Computed values

formula, space group, system, method, remark, surface energy γ [J/m2]
AlMn3Y2, "R-3m, no. 166", (10-11) face, r²SCAN, -, 1.42
Co2AlSi2, P-3m1, "(0001) surface, no spin", r²SCAN, -, 1.78
As4Te4, "P2_1/c, no. 14", (010) face, r2SCAN+rVV10, -, 0.19
As2Te3, "Ia-3, no. 206", (301) face, r2SCAN+D4, may be polar, 0.32